## MoOBr2 (C2/m), +3.6% biaxial strain in the (100) plane, other dimensions held
r2SCAN+rVV10 results
theoretical energy band gap: 0.00 eV